{"formula": "L12 Fe₃Pt", "case": "Pb incorporated on the Fe sublattice (Pb_Fe), sublattice concentration 1/24", "xc": "PBEsol", "density of states within about 0.4 eV of the Fermi energy [states/eV per atom]": 1.158, "spin polarisation near the Fermi level [%]": -25.06, "net μ_spin per cell [Bohr magnetons]": 60.74, "largest single-site spin moment (m_max) [Bohr magnetons]": 2.775}
{"formula": "Heusler TiCu₂Al", "case": "Si incorporated on the Al sublattice (Si_Al), sublattice concentration 1/8", "xc": "PBEsol", "density of states within about 0.4 eV of the Fermi energy [states/eV per atom]": 0.485}
{"formula": "Y₂Ni₄ZnAs₃", "sg": "P4̄m2", "case": "neutral vacant As site (Va_As) (4-fold site), 30-atom simulation cell", "xc": "PBEsol", "density of states within about 0.4 eV of the Fermi energy [states/eV per atom]": 0.635}
{"formula": "V₈Al₄CN₃", "sg": "P3̄m1", "xc": "LDA", "density of states within about 0.4 eV of the Fermi energy [states/eV per atom]": 0.669}
{"formula": "MgCu4Bi", "sg": "F-43m", "xc": "HSE06", "remark": "doubtful", "density of states within about 0.4 eV of the Fermi energy [states/eV per atom]": 0.300}
{"formula": "Ta₂Ge", "sg": "I4/mcm", "xc": "HISS", "density of states within about 0.4 eV of the Fermi energy [states/eV per atom]": 0.430}
{"formula": "fluorite PuO₂", "xc": "TM", "remark": "doubtful", "density of states within about 0.4 eV of the Fermi energy [states/eV per atom]": 0.825, "spin polarisation near the Fermi level [%]": 100}
{"formula": "Zr₄N₃", "sg": "P1̄", "case": "Hf incorporated on the Zr sublattice (Hf_Zr) (5-fold site), sublattice concentration 1/16", "xc": "PBEsol", "density of states within about 0.4 eV of the Fermi energy [states/eV per atom]": 0.367}
{"formula": "Zr₃Ti₄As₄", "sg": "Immm", "case": "Ge incorporated on the As sublattice (Ge_As) (8-fold site), doped with 25% germanium", "xc": "PBEsol", "density of states within about 0.4 eV of the Fermi energy [states/eV per atom]": 0.733}
{"formula": "Sr₃RhIn₃Sn₂", "sg": "P31m", "case": "neutral vacant Sn site (Va_Sn), 27-atom simulation cell", "xc": "r²SCAN+SOC", "remark": "doubtful: the average over energy may be far from the value at the Fermi level itself, and can even change the other way", "density of states within about 0.4 eV of the Fermi energy [states/eV per atom]": 0.514}
{"formula": "FeGe₂", "sg": "I4/mcm", "case": "Zr incorporated on the Fe sublattice (Zr_Fe), sublattice concentration 1/8", "xc": "PBEsol", "density of states within about 0.4 eV of the Fermi energy [states/eV per atom]": 0.567, "spin polarisation near the Fermi level [%]": -28.56, "largest single-site spin moment (m_max) [Bohr magnetons]": 1.775}
{"formula": "Y₂Rh₃Ge", "sg": "R3̄m", "case": "Si incorporated on the Ge sublattice (Si_Ge), sublattice concentration 1/4", "xc": "HSE06", "density of states within about 0.4 eV of the Fermi energy [states/eV per atom]": 0.396}